DFT results

monoclinic HfO2(001) between TiN(111) electrodes, model's 40 Ti atoms bonded to six N in the electrode in a stack by PBEsol on r²SCAN geometries (remark: atoms' shifts narrowly missed their lab check; one small model of the interface) -> mean initial-state Ti 2p binding energy shift relative to the electrode-interior average 0.00 eV, min. initial-state Ti 2p BE shift vs. the mean BE inside the electrode -0.11 eV, max. initial-state Ti 2p BE shift vs. the mean BE inside the electrode 0.14 eV